rhombohedral MgVS₂ (space group R-3m, No. 166), temperature: 300, grain: 20, mass of: V, mass: 24.3 / Boltzmann equation in r2SCAN+rVV10, with V's mass set to 24.3 / average phonon linewidth-to-frequency ratio at 300 K from the r2SCAN Boltzmann transport equation with the mass of one element modified: 1.02 % / wave-like tunneling fraction of the lattice thermal conductivity at 300 K from the Boltzmann transport equation in r2SCAN with the mass of one element altered: 1.68 % / 4-phonon to total scattering rate ratio τ_4ph⁻¹/τ_tot⁻¹ for heat-carrying modes with one element's mass rescaled (phonon BTE, r2SCAN, 300 K): 20.4 % / mean free path above which phonons carry half of the heat at 300 K (Boltzmann transport equation, r²SCAN, altered mass for one element): 17.3 nm